Formula & System & Functional & W–Cl separation for the bond that undergoes scission in the reaction [Å] & MBO of the W–Cl bond that breaks in the reaction & H–O separation for the bond that undergoes scission in the reaction [Å] & MBO of the H–O bond that breaks in the reaction & Distance between the W and O atoms that become bonded in the reaction [Å] & W-O MBO (bond formed on reaction) \\
\hline
the reactant complex of the gas-phase protolysis W(OH)Cl4 + H2O → W(OH)2Cl3 + HCl & doublet & ωB97X-D3(BJ) & 2.32 & 1.03 & 0.97 & 0.94 & 2.24 & 0.42 \\